crystal & case & functional & remark & ¹¹⁵In quadrupole coupling C_Q (eQV_zz/h) [MHz] & quadrupolar asymmetry parameter ηQ \\
\hline
amorphous oxide of In and Zn in the atomic ratio 1:1 & In atom (bonded to 4 O; to 5 O without the defect; 2.71 Å from the defect) at an O vacancy (charge +2; the missing O was bonded to 3 In and 1 Zn; nearest metals Zn at 2.1 Å, In at 2.2 Å, In at 2.5 Å, In at 2.7 Å and Zn at 3.4 Å) & DFT-r2SCAN & such values missed their lab check, which had only other elements; a learned potential made the glass & -294 & 0.14 \\